| Formula | Symmetry | System | Theory | Remark | Result |
|---|---|---|---|---|---|
| amorphous SiO2 with 4.1 OH per nm² | - | hexanethiol adsorbed, 1.45 nm² cell | optB88-vdW//r2SCAN+rVV10 | not checked against measurements; one patch of a glass that a learned potential made; the slab has a lower form | molecular adsorption energy, E(surface + molecule) − E(surface) − E(molecule) -1.29 eV |
| reduced-density amorphous InGaZnO4 (ρ = 5.24 g cm⁻³) | - | O atom (bonded to 2 In and 1 Ga at 1.82 to 2.13 Å), no defects, quench #7 | r2SCAN meta-GGA | such values missed their lab check; a learned potential made the glass | C_Q (e²qQ/h) of ¹⁷O 4.45 MHz; quadrupole asymmetry parameter η 0.71 |
| CuCl2(001) facet | - | reaction Cu* + Cl* + Hacac(g) → Cu(acac)* + HCl(g) at a top Cu atom (originally bonded to 4 Cl), lateral cell area of 1.67 nm² | HSE06-D3(BJ)//r2SCAN+rVV10 | not checked against measurements; a lower magnetic state may exist | reaction energy for uptake of the ligand 1.26 eV |
| CH3C(O)2CHC(CH)O adsorbed on Mo(110) | - | - | r2SCAN+rVV10//rev-vdW-DF2 | the same calculation in rev-vdW-DF2 missed its lab check | E_f [CH4(g)/H2O(g)/H2(g) reference] 2.81 eV |
| t-ZrO2 (101) slab in vacuum (P42/nmc, 10 cation layers) | - | clean slab, indexed to a 3.6 × 3.6 × 5.2 Å bulk cell | one-shot HSE06 on r2SCAN+rVV10 orbitals and geometries | not checked against measurements; the k-mesh can miss a band edge | E_vac − E_VBM averaged over both surfaces 7.89 eV; depth of the conduction band minimum below the vacuum level, averaged over both faces 2.46 eV; calculated band gap (counting any surface states) 5.4 eV |
| Al3Sc | Pm-3m | S on Al's site | r2SCAN meta-GGA | not checked against measurements | relative formation energy of S (most stable site = 0) under extreme Al-rich conditions, at which a native defect forms at no energy cost 0.48 eV; relative formation energy of S (most stable site = 0) under extreme Sc-rich conditions, at which a native defect forms at no energy cost 0.00 eV; formation energy above that of the most favorable S site, for chemical potentials at the middle of their allowed range 0.00 eV |
| gaseous HSO2 | - | name: hydridodioxosulfur | binary-encounter-Bethe (BEB) theory on Hartree-Fock orbitals with an ωB97M-V threshold | not checked against measurements | total ionization cross section at an incident electron energy of 100 eV 5.47 Å²; total ionization cross section at an incident electron energy of 200 eV 4.69 Å²; total ionization cross section at an incident electron energy of 500 eV 2.92 Å²; total ionization cross section at an incident electron energy of 1000 eV 1.81 Å² |
| AlNi | Pm-3m | [001]-oriented step edge on the (110) face, single-height unreconstructed steps separated by 6.1 Å terraces on (210), edge termination ranked second in stability by PBEsol at the centre of the chemical potential window, lowest coordination number 8 on Ni, 0.5 Al atoms missing per period with respect to bulk and terraces, evaluated at the Ni site having 11 neighbours out to 2.98 Å | DFT (PBEsol) | - | outward relaxation perpendicular to the vicinal surface relative to the bulk-terminated position -0.01 Å; average bond length change relative to bulk -0.5 %; centre of the occupied d band (εd − EF) -1.93 eV |
| AlMe3 adsorbed on chlorinated monoclinic HfO2(-111), with 2.3 terminal Cl and 6.9 bridging Cl per nm² | - | intact molecule, surface coverage 0.76 nm^-2 | HSE06-D3//r2SCAN+rVV10 | not checked against measurements; counts from the monomer, though the vapour can be largely dimers | E_slab+ads − E_slab − E_ads,free -0.74 eV |
| Si3N4 | P63/m | cleavage on the (0001) plane, β-Si3N4-type structure, cut between atomic planes 1.45 Å apart, with Si and N outermost on both sides | r2SCAN meta-GGA | on a k-mesh that may miss the band edges | calculated band gap at a rigid opening of 0.15 Å 4.72 eV; calculated band gap at a rigid opening of 0.3 Å 4.36 eV; calculated band gap at a rigid opening of 0.45 Å 3.90 eV; calculated band gap at a rigid opening of 0.6 Å 3.40 eV; calculated band gap at a rigid opening of 0.8 Å 2.78 eV; calculated band gap at a rigid opening of 1.05 Å 2.11 eV |
| adlayer of atomic Ni on Ni-terminated δ-Ni2Si(100) (axes b < a < c) | - | simulation cell of 1.05 nm² in the surface plane | optB88-vdW//rev-vdW-DF2 | not checked against measurements; lies above a mixture of thinner and denser layers in rev-vdW-DF2; the program warned about an electronic state | adsorbate formation energy averaged over the layer, 15.3 nm⁻², taking Ni(s) as the zero of energy for Ni 0.27 eV |
| reaction Ru(Me-amd)* + O* → Ru(CH3NC(CH3)NCH2)* + OH* on Ru(0001) | - | Me-amd: N,N'-dimethylacetamidinate | optB88-vdW//rev-vdW-DF2 | the same calculation in rev-vdW-DF2 missed its lab check; the barrier may be too low, as DFT didn't follow the whole path | ΔE‡ from the separately adsorbed reactants 1.67 eV |
| C | Fd-3m | substitutional F, q = +2, 1 unpaired spin, defect density 1e20 cm⁻³, without phonon-carrier scattering | HSE06 (partly with r2SCAN force constants) + T-matrix and Boltzmann transport | the same calculation in r2SCAN missed its lab check on dopants that give free carriers; leaves out scattering by the defect's spin or reorientation; from a small supercell, whose images affect the defect strongly | average defect scattering rate of 4 THz phonons from mass contrast alone 0.014 ns⁻¹; average defect scattering rate of 6 THz phonons from mass contrast alone 0.078 ns⁻¹; average defect scattering rate of 8 THz phonons from mass contrast alone 0.28 ns⁻¹; average defect scattering rate of 12 THz phonons from mass contrast alone 2.2 ns⁻¹; average defect scattering rate of 16 THz phonons from mass contrast alone 15 ns⁻¹; average defect scattering rate of 24 THz phonons from mass contrast alone 25 ns⁻¹ |
| W_In with added H near the a-Al2O3/a-In3GaZn2O8 interface | - | distance from interface 1 into the amorphous In3GaZn2O8: 2.5 Å | r2SCAN meta-GGA | one site in one model; a metastable level in HSE06; the glass itself may hold the carrier; includes a wider rearrangement of the stack; the same calculation in HSE06 missed its lab check | (+3/+2) charge transition level above the VBM of amorphous In3GaZn2O8 1.02 eV |
| gas-phase dissociative ionization e⁻ + Mo(CO)4(CNMe) → Mo(CO)4 + CNMe⁺ + 2 e⁻ | - | CNMe: methyl isocyanide | r2SCAN-D4//ωB97X-D3(BJ) | not checked against measurements | thermochemical threshold Eth(0 K) 12.96 eV |
| InP | F-43m | ordered alloy with S on 1 of 8 P sites, neutral In8P7S cell of symmetry F-43m, in shear on (111) along [11-2], other stresses relaxed | r2SCAN meta-GGA | - | d(In–P) of the most stretched bond at shear strain γ = 0% 2.559 Å; d(In–P) of the most stretched bond at shear strain γ = 1.4% 2.560 Å; d(In–P) of the most stretched bond at shear strain γ = 3.5% 2.562 Å; d(In–P) of the most stretched bond at shear strain γ = 7% 2.565 Å; d(In–P) of the most stretched bond at shear strain γ = 10.5% 2.568 Å; d(In–P) of the most stretched bond at shear strain γ = 14% 2.571 Å |